{"compound": "rearranged form of amorphous Si3N4 with F and NH", "system": "one impact of a neutral 50 eV Ar atom, incident at 30° from the normal, on a line that passes 0.63 Å from N 1.0 Å below the top and 1.27 Å from H 0.8 Å below the top, slab at 0 K, depths below the host's highest atom, negative above it", "method": "r2SCAN molecular dynamics", "remark": "one trajectory, not a mean; a learned potential made the glass", "kinetic energy of the substrate at t = 0.8 fs [eV]": 0.00, "kinetic energy of the substrate at t = 5 fs [eV]": 0.00, "kinetic energy of the substrate at t = 9.2 fs [eV]": 0.00, "kinetic energy of the substrate at t = 13.4 fs [eV]": 0.02, "kinetic energy of the substrate at t = 17.7 fs [eV]": 0.12, "kinetic energy of the substrate at t = 22.2 fs [eV]": 2.45}
{"compound": "(2×1)-reconstructed germanium (100) surface with one chlorine atom bonded to each dimer atom", "system": "one impact of a neutral 25 eV Ar atom, normal incidence (polar angle 0°), impact parameter 0.1 Å to the highest atom (Cl), 0.10 Å to Cl 2.0 Å above the top and 0.69 Å to Ge at the top, slab temperature 0 K, depths below the host's topmost atom, negative above", "method": "r2SCAN molecular dynamics", "remark": "one trajectory, not a mean", "kinetic energy of the substrate at t = 70.6 fs [eV]": 16.85, "kinetic energy of the substrate at t = 99.7 fs [eV]": 11.65, "kinetic energy of the substrate at t = 129.7 fs [eV]": 10.93, "kinetic energy of the substrate at t = 171.7 fs [eV]": 5.68, "kinetic energy of the substrate at t = 465.7 fs [eV]": 7.78}
{"compound": "α-cristobalite SiO₂(101), single-silanol coverage 4.9 OH/nm²", "system": "one impact of a neutral 25 eV Ar atom, incident along the normal, aimed at a point 0.1 Å from the highest Si atom, on a line that passes 0.87 Å from O at the top and 1.68 Å from H 0.1 Å above the top, slab at 0 K, depths below the host's highest atom, negative above it", "method": "r2SCAN molecular dynamics", "remark": "the total energy wasn't well conserved; one trajectory, not a mean", "kinetic energy of the substrate at t = 1.2 fs [eV]": 0.00, "kinetic energy of the substrate at t = 7.1 fs [eV]": 0.00, "kinetic energy of the substrate at t = 13 fs [eV]": 0.06, "kinetic energy of the substrate at t = 20.4 fs [eV]": 2.93, "kinetic energy of the substrate at t = 28.4 fs [eV]": 10.61, "kinetic energy of the substrate at t = 39.4 fs [eV]": 10.44}
{"compound": "single-layer WSe₂", "system": "one impact of a neutral 25 eV Ar atom, normal incidence (polar angle 0°), impact parameter 0.1 Å to the highest W atom and 1.84 Å and 1.87 Å to two top-layer Se atoms, slab temperature 0 K, depths below the host's topmost atom, negative above", "method": "r2SCAN molecular dynamics", "remark": "one trajectory, not a mean", "kinetic energy of the substrate at t = 1.2 fs [eV]": 0.00, "kinetic energy of the substrate at t = 7.1 fs [eV]": 0.00, "kinetic energy of the substrate at t = 13.1 fs [eV]": 0.00, "kinetic energy of the substrate at t = 19.2 fs [eV]": 0.06, "kinetic energy of the substrate at t = 26.4 fs [eV]": 0.76, "kinetic energy of the substrate at t = 42.9 fs [eV]": 7.78}
{"compound": "bare TiN(100) slab", "system": "one impact of a neutral 50 eV Ar atom, incident at 30° from the normal, on a line that passes 0.06 Å from N at the top and 1.98 Å from Ti 0.2 Å below the top, slab at 0 K, depths below the host's highest atom, negative above it", "method": "r2SCAN molecular dynamics", "remark": "one trajectory, not a mean", "kinetic energy of the substrate at t = 0.8 fs [eV]": 0.00, "kinetic energy of the substrate at t = 5 fs [eV]": 0.00, "kinetic energy of the substrate at t = 9.2 fs [eV]": 0.00, "kinetic energy of the substrate at t = 13.4 fs [eV]": 0.00, "kinetic energy of the substrate at t = 17.6 fs [eV]": 0.08, "kinetic energy of the substrate at t = 22.1 fs [eV]": 1.66}
{"compound": "Si(100)-(2×1), with one Br on each dimer atom", "system": "one impact of a neutral 5 eV F atom, incident along the normal, on a line that passes 0.93 Å from Br 2.1 Å above the top and 0.70 Å from Si at the top, slab at 0 K, depths below the host's highest atom, negative above it", "method": "r2SCAN molecular dynamics", "remark": "one trajectory, not a mean", "kinetic energy of the substrate at t = 181.6 fs [eV]": 1.25, "kinetic energy of the substrate at t = 517.6 fs [eV]": 1.43}
{"compound": "pristine molybdenum (110) surface", "system": "one impact of a neutral 50 eV Ar atom, projectile launched perpendicular to the surface, aimed to miss one top-layer molybdenum atom by 1.56 Å and another by 1.68 Å, 0 K target, depths taken from the highest host atom, negative above it", "method": "r2SCAN molecular dynamics", "remark": "one trajectory, not a mean", "kinetic energy of the substrate at t = 27.9 fs [eV]": 5.07, "kinetic energy of the substrate at t = 34.2 fs [eV]": 11.47, "kinetic energy of the substrate at t = 38.5 fs [eV]": 18.77, "kinetic energy of the substrate at t = 48.8 fs [eV]": 31.43, "kinetic energy of the substrate at t = 75.6 fs [eV]": 21.93, "kinetic energy of the substrate at t = 111.1 fs [eV]": 12.62}
{"compound": "F-covered W(110) (14.2 F nm⁻², added to the bare surface)", "system": "one impact of a neutral 15 eV Ar atom, incident along the normal, aimed at a point 0.1 Å from the middle of the widest gap between the top atoms, on a line that passes 1.92 Å from F 1.6 Å above the top and 1.74 Å from F 1.2 Å above the top, slab at 0 K, depths below the host's highest atom, negative above it", "method": "r2SCAN molecular dynamics", "remark": "one trajectory, not a mean", "kinetic energy of the substrate at t = 55.1 fs [eV]": 4.92, "kinetic energy of the substrate at t = 69.2 fs [eV]": 4.89, "kinetic energy of the substrate at t = 82.9 fs [eV]": 3.91, "kinetic energy of the substrate at t = 96.1 fs [eV]": 3.87, "kinetic energy of the substrate at t = 109.1 fs [eV]": 4.03, "kinetic energy of the substrate at t = 150.1 fs [eV]": 3.91}